Calculated properties

With DFT (r2SCAN), we obtain for tetragonal FeMn4V5 (P4/mmm) a R(450 nm) of 48 %, a R(550 nm) of 47 %, a R(633 nm) of 48 % and a R(650 nm) of 48 %.
Calculations on rhombohedral Y8GeSe3S4 (R-3m) with DFT (r2SCAN) yield an average Bader volume per Y atom of 15.7 Å³, an average Bader volume per Ge atom of 32.9 Å³, an average Bader volume per Se atom of 31.3 Å³ and an average Bader volume per S atom of 27.8 Å³.
Calculations on YCo3Al2 (P6/mmm) with DFT (r2SCAN) yield a ΔE_f of -0.31 eV atom⁻¹.
With DFT (r2SCAN), we obtain for orthorhombic ZnAg3Mg2 (Cmmm) a minimum silver–zinc bond distance d_min of 2.72 Å and a minimum magnesium–silver bond distance d_min of 2.79 Å.
With DFT (r2SCAN), we obtain for cubic Pd3LaS4 (Pm-3n) an interband contribution to ε_2 at 3 eV of 8.7 and an interband contribution to ε_2 at 5 eV of 6.9.
Calculations on monoclinic IrAsP (P21/c) with hybrid DFT (HSE06) yield a calculated minimum direct band gap of 1.76 eV, a calculated E_g^SOC of 1.30 eV and a calculated E_g^dir (with SOC) of 1.73 eV.
Calculations on K2SrCr2O8 (R-3m) with DFT (r2SCAN) yield a K/μ of 2.27, a P-wave velocity V_P of 4.62 km/s, a transverse elastic wave velocity v_t of 2.43 km/s, an average acoustic velocity of 2.72 km/s, a Debye temperature T_D of 329 K and a glass limit of κ_lat of 0.87 W/m·K.
Calculations on monoclinic Np2PbRb2Se6 (C2/m) with r²SCAN+rVV10 yield a distance to the convex hull of 0.0 meV per atom, an E_coh of 4.25 eV atom⁻¹, a density ρ of 5.90 g/cm^3 and a SOC-corrected formation energy of -1.428 eV atom⁻¹.
Calculations on monoclinic NiHf2Si2 (C2/m) with DFT (r2SCAN) yield a volume of 15.5 Å^3/atom.
With r²SCAN+rVV10, we obtain for triclinic C28H24N8O10Zn (P-1) a mean Bader effective charge Q_B of Zn of 1.37 e, a mean Bader effective charge Q_B of C of 0.52 e, a mean Bader effective charge Q_B of O of -1.26 e, a mean Bader effective charge Q_B of N of -1.32 e and a mean Bader effective charge Q_B of H of 0.31 e.
Calculations on ScZn3 (Cmcm) with DFT (r2SCAN) yield an abs. cross section per particle volume (small sphere in water, 400–700 nm) of 17 μm²/μm³ and an abs. cross section per particle volume (small sphere in water, 700–1350 nm) of 4.8 μm²/μm³.
With r²SCAN shifted to the HSE06 gap, we obtain for AuScGeS3 (Cmcm) a refractive index n (λ → ∞) of 3.38, an optical dielectric constant of 11.4, a real part of the complex refractive index at 589 nm of 4.56, a static electronic birefringence of 0.228, a birefringence at 589 nm of 0.739 and a lowest photon energy with direct absorption coefficient α_dir ≥ 1 μm⁻¹ of 1.66 eV.